DFT results

[DFT (r2SCAN)] Sc4SeS3 (space group Cmmm), S-site Cl (ClS) (site 1 of 2), 1 out of 12: lattice parameter along the a axis = 7.462 Å, unit cell dimension b = 10.56 Å, cell length c = 3.735 Å, mean dopant–neighbour distance over the 6 closest atoms = 2.608 Å, ΔV/V (per-atom volumes) = 0.086 %